*MoOI₄ → *MoOI₃ + *I on t-MoSi₂(112) (tetragonal phase, Si-terminated)
functional: optB88-vdW//rev-vdW-DF2
remark: the same calculation in rev-vdW-DF2 missed its lab check
energy of the activated complex relative to the reactant in the gas phase: -4.00 eV

decomposition of surface-bound SiH(CH₃)₃ to surface-bound Si(CH₃)₃ and H on Ru(0001) with 11.8 coadsorbed Si atoms per nm², periodic surface cell of 1.02 square nanometres
functional: RPBE//rev-vdW-DF2
remark: the surface itself rearranges; counts from the reactant's rearranged layer
energy of the activated complex relative to the reactant in the gas phase: 0.59 eV

CH₃CCH* → CH₂CCH* + H* on N/Ti-terminated TiN(100)
functional: RPBE//rev-vdW-DF2
energy of the activated complex relative to the reactant in the gas phase: 1.30 eV

NH₃* dissociation to NH₂* + H* on N(CH₃)₂/Mo(110) with 2.7 N(CH₃)₂ species/nm², periodic surface cell of 1.12 square nanometres
functional: RPBE//rev-vdW-DF2
remark: any barrier to entering the layer is left out
energy of the activated complex relative to the reactant in the gas phase: 0.32 eV

elementary step SiI₃N(C(CH₃)(NCH₃))(CH₃)* → SiI₃* + Me-amd* over Si-terminated RhSi(011) (structure type MnP, b < a < c setting), Me-amd: N,N'-dimethylacetamidinate
functional: optB88-vdW//rev-vdW-DF2
remark: the same calculation in rev-vdW-DF2 missed its lab check; only an estimate, as no saddle converged; a reactant or product has no intact minimum; further bonds break past the saddle
energy of the activated complex relative to the reactant in the gas phase: -1.17 eV

the reaction Ru(dmbd)(CO)3* → Ru(CH3C(CH2)C(CH2)CH2)(CO)3* + H* on Al-terminated RuAl(100) precovered with 14.9 Al per nm², 1.61 nm² cell, dmbd: 2,3-dimethylbutadiene
functional: rev-vdW-DF2
remark: this method missed its lab check on clean surfaces' barriers; the layer is metastable; DFT didn't follow the whole path
energy of the activated complex relative to the reactant in the gas phase: -0.66 eV
ΔE_TS relative to the clean surface (gas-phase reference for both): -0.16 eV

reaction RhCp(CO)2* → Rh(cyclo[CCHCHCHCH])(CO)2* + H* on Rh(111) precovered with 10.2 O per nm², periodic surface cell of 1.57 square nanometres
functional: RPBE//rev-vdW-DF2
energy of the activated complex relative to the reactant in the gas phase: 2.15 eV
ΔE_TS relative to the clean surface (gas-phase reference for both): 2.40 eV

CH₃CHO(a) → CH₂CHO(a) + H(a) on the Cu(111) facet
functional: RPBE//rev-vdW-DF2
energy of the activated complex relative to the reactant in the gas phase: 1.62 eV